First-principles data

CoZr2O5 [Cmcm] was studied in r²SCAN+U, where its maximum local magnetic moment equals 2.57 μB, its magnetic polarization J equals 0.00 T and its energetic preference for ferromagnetism over the lowest-lying alternative ordering equals -9 meV per magnetic atom.

Sc2Ti3Ge4 [P21/c] was studied in r2SCAN, where its maximum local magnetic moment equals 0.50 μB, its magnetic polarization J equals 0.12 T, its abs(P(EF)) equals 1 % and its energetic preference for ferromagnetism over the lowest-lying alternative ordering equals 5 meV per magnetic atom.

Within r2SCAN, Hf6Co16Si7 [Fm-3m] is found to have a maximum local magnetic moment of 1.13 μB, a magnetic polarization J of 0.00 T, an abs(P(EF)) of 0.00 % and an energetic preference for ferromagnetism over the lowest-lying alternative ordering of -24 meV per magnetic atom.

Within r2SCAN, Ca5V3O12 [Pnma] (remark: the magnetic order is undecided) is found to have a maximum local magnetic moment of 0.35 μB, a magnetic polarization J of 0.04 T, an abs(P(EF)) of 100 % and an energetic preference for ferromagnetism over the lowest-lying alternative ordering of 0.0 meV per magnetic atom.

Within r2SCAN, MnTi7O8(SO4)8 [P1] (remark: the magnetic order is undecided) is found to have a maximum local magnetic moment of 2.26 μB, a magnetic polarization J of 0.05 T and an energetic preference for ferromagnetism over the lowest-lying alternative ordering of -1 meV per magnetic atom.

Within r2SCAN, CuTi7(CO3)16 [P-1] (remark: the magnetic order is undecided) is found to have a maximum local magnetic moment of 1.03 μB, a magnetic polarization J of 0.04 T and an energetic preference for ferromagnetism over the lowest-lying alternative ordering of 0.0 meV per magnetic atom.

CrP2Se6 [R3] was studied in r²SCAN+rVV10, where its maximum local magnetic moment equals 2.73 μB, its magnetic polarization J equals 0.11 T, its abs(P(EF)) equals 100 % and its energetic preference for ferromagnetism over the lowest-lying alternative ordering equals 16 meV per magnetic atom.

Within r²SCAN+U, Co2P2O7 [P21/c] is found to have a maximum local magnetic moment of 2.62 μB, a magnetic polarization J of 0.00 T and an energetic preference for ferromagnetism over the lowest-lying alternative ordering of -3 meV per magnetic atom.